Task: estimate the PBEsol+D3(BJ) result for gamma-Si3N4 (Fd-3m) (at 20 GPa).
Answer: enthalpy relative to the I-43d structure -193.9 meV/atom